{"compound": "inward diffusion of O at the Co/Si-terminated CoSi(100) surface", "system": "the most weakly bound atom of an adsorbed layer of 10.3 O atoms/nm² (8 per cell), with the others left on the surface, from its most stable site up to 2.15 Å deep to that 2.15 to 4.3 Å deep", "method": "r²SCAN+rVV10 on rescaled rev-vdW-DF2 geometries", "remark": "not checked against measurements; the slab may have a lower magnetic state; not the effective barrier, as the route passes a lower minimum that would trap the atom", "transition-state energy relative to the initial state, excluding zero-point energy [eV]": 2.73}
{"compound": "outward diffusion of Cl at the Mo/Si-terminated tetragonal MoSi₂(110) surface", "system": "1.9 Cl per nm², outward diffusion, most stable site at 2.15–4.3 Å depth to most stable site on the surface", "method": "RPBE on rescaled rev-vdW-DF2 geometries", "remark": "not checked against measurements; metastable, as a structure with a displaced host atom lies over 1 eV lower; a lower route may have been missed; the saddle leads to a state with a displaced host atom; not the effective barrier, as the route passes a lower minimum that would trap the atom", "transition-state energy relative to the initial state, excluding zero-point energy [eV]": 0.28}